Computed values

formula  system  functional  remark  spacing of the (q/q−1) and (q+1/q) charge transition levels, U_eff = ε(q/q−1) − ε(q+1/q), at q = 0 [eV]
interstitial hydrogen close to the interface of o-HfO₂(100) with amorphous SiO₂  z = 0.7 Å into a-SiO₂ (z = 0 at interface 1), nearest bonded atoms 1 O at q = +1 and 1 Si at q = -1  HISS  one site in one model; the same calculation in HSE06 missed its lab check  -6.41